Computed values

We ran one-shot HSE06 on r²SCAN+rVV10 orbitals and geometries on a substrate-free HfO2 film with a thickness of 6 cation layers, cut parallel to the (010) plane of the polar Pca21 crystal (polar axis c, in-plane lattice relaxed, with areas as cut, bare) (remark: not checked against measurements) and found that its surface energy γ (mean of both faces) is 1.91 J/m², its energy with respect to the bulk monoclinic (P21/c) phase is 595.7 meV per cation and its energy of the parent bulk crystal relative to the bulk monoclinic (P21/c) phase is 71.9 meV per cation.
When a free-standing (-111) slab of monoclinic (P21/c) ZrO2 with 6 cation layers (bare) is calculated with r²SCAN+rVV10 (remark: not checked against measurements), the surface energy γ (mean of both faces) is 1.36 J/m², the energy with respect to the bulk monoclinic (P21/c) phase is 314.4 meV per cation and the absolute value of the vacuum-level discontinuity across the film is 0.00 eV.
We ran one-shot HSE06 on r²SCAN+rVV10 orbitals and geometries on a free-standing Hf0.5Zr0.5O2 slab (parent phase: antipolar orthorhombic Pbca, orientation: (010), cation layers: 6) (indexed on a 10.0 × 5.2 × 5.1 Å cell, Hf and Zr in alternate planes, bare) (remark: not checked against measurements) and found that its surface energy γ (mean of both faces) is 1.66 J/m², its energy with respect to the bulk monoclinic (P21/c) phase is 492.8 meV per cation and its energy of the parent bulk crystal relative to the bulk monoclinic (P21/c) phase is 54.8 meV per cation.